chalcopyrite lithium indium selenide (space group I-42d, tetragonal)
functional: an independent-particle absorption spectrum (r2SCAN, shifted to HSE06's gap)
theoretical maximum solar cell efficiency for a film 50 nm thick: 4.1 %
calculated absorption onset relative to the band gap: 0.07 eV